Computed values

half-Heusler HfNiSi was studied in PBE+SOC (remark: doubtful), where its hole effective mass (harmonic mean over directions) equals 0.665 mₑ.

Within r²SCAN, CdZnS₂ [P-4m2] is found to have a hole effective mass (harmonic mean over directions) of 0.376 mₑ.

Within TPSS, zinc-blende ZnS [F-43m] (+3% biaxial strain in the (001) plane, other dimensions held) is found to have a hole effective mass (harmonic mean over directions) of 0.404 mₑ, an E_strained − E_unstrained of 6.911 meV/atom and an avg. in-plane stress (+ = tension) of 4.234 GPa. Experimentally, unstrained ZnS (zincblende, F-43m) has a hole mass of 0.59 m_e (300 K).

SnSi3 [P-4m2] (+1.5% biaxial strain in the (001) plane, other dimensions held) was studied in PBEsol (remark: doubtful: the gap is so narrow that the bands may be inverted), where its hole effective mass (harmonic mean over directions) equals 0.151 mₑ.